{"compound": "rhombohedral CoNiSi2W2", "space_group": "R-3m, no. 166", "method": "WC", "net spin moment [μB/atom]": 0.23}
{"compound": "B2 CoTi", "space_group": "Pm-3m, no. 221", "system": "-2.25% [111] uniaxial strain, lateral dimensions fixed", "method": "SCAN", "net spin moment [μB/atom]": 0.45}